With DFT (PBEsol), we obtain for rhombohedral ordered Cd0.8Hg0.2Se0.4Te0.6 (0 1 0) [R3m] (4.5 Å thick film) a surface energy of 0.21 J/m².

With DFT (r2SCAN), we obtain for Rh2O3(II)-type ferric oxide (1 0 0) (6.9 Å thick film) a surface energy of 0.92 J/m². Experimentally, Fe2O3 (haematite, R-3c) has a mean surface energy of 1.357 J/m² (surface free energy in vacuo).

Calculations on orthorhombic BaCuGa2 (1 1 0) [Cmcm] (7.8 Å thick film) with hybrid DFT (HSE06) (remark: doubtful: it includes the strain energy of another functional's geometry) yield a surface energy of 0.88 J/m².

With r2SCAN+SOC, we obtain for tetragonal KInTe2 (1 0 0) [I4/mcm] (12.8 Å thick film) a surface energy of 0.19 J/m².

With DFT (LDA), we obtain for the (11-20) surface of VMo2C2 [R-3m] (5.9 Å film) (remark: doubtful: it includes the strain energy of another functional's geometry) a surface energy of 3.54 J/m².

With DFT (PBEsol), we obtain for monoclinic Ba2SrWO6 (0 1 0) [C2/m] (12.0 Å thick film) a surface energy of 0.83 J/m².

Calculations on orthorhombic Sc3Rh (0 1 0) [Pnma] (8.4 Å thick film) with vdW-DF2 (remark: doubtful: it includes the strain energy of another functional's geometry) yield a surface energy of 1.26 J/m².

Calculations on tetragonal Hf2Au3 (1 1 0) [I4/mmm] (7.3 Å thick film) with PET-OMat-S (machine-learned potential) yield a surface energy of 1.28 J/m².

With hybrid DFT (HSE06), we obtain for tetragonal SrTiN2 (1 0 0) [P4/nmm] (13.5 Å thick film) a surface energy of 1.30 J/m².

With DFT (r2SCAN), we obtain for tetragonal K2CdSiTe4 (1 0 0) [I-42m] (12.7 Å thick film) a surface energy of 0.21 J/m².

With WC, we obtain for cubic YAgCuIn (1 1 0) [F-43m] (7.1 Å thick film) (remark: doubtful: it includes the strain energy of another functional's geometry) a surface energy of 1.41 J/m².

Calculations on tetragonal MoCo3Al2 (1 0 1) [P4/mmm] (5.2 Å thick film) with DFT (PBEsol) yield a surface energy of 3.04 J/m².

With BLYP, we obtain for the (010) surface of Hf2NiGe2 [C2/m] (3.9 Å film) (remark: doubtful: it includes the strain energy of another functional's geometry) a surface energy of 1.22 J/m².

With MACE-MPA-0 (machine-learned potential), we obtain for monoclinic Li3Ba2TaN4 (0 0 1) [C2/c] (4.8 Å thick film) a surface energy of 0.63 J/m².

Calculations on rhombohedral ScZrPSe (11-20) [R3m] (5.5 Å thick film) with r2SCAN+rVV10 yield a surface energy of 1.54 J/m².

Calculations on rhombohedral Sr2RhZn (11-20) [R3m] (4.3 Å thick film) with MACE-MPA-0 (machine-learned potential) yield a surface energy of 0.52 J/m².